Simulation summary

| Formula | Case | Method | Remark | E$_{seg}$ at the most stable site vs. the same site type in bulk TiSi$_{2}$ (negative if bound) [eV] |
|---|---|---|---|---|
| Mn in place of Ti at the (011) twin boundary in C54-phase TiSi$_{2}$ | 0.88 solute atoms per nm², with a the shortest axis and c the longest | r2SCAN | not checked against measurements; the solute's site lies off the boundary plane | 0.03 |